crystal	symmetry	case	theory	surface energy [J/m2]
TaGa₄Zn₈Sb₃N₁₆	No. 1	(110) face	r2SCAN	1.45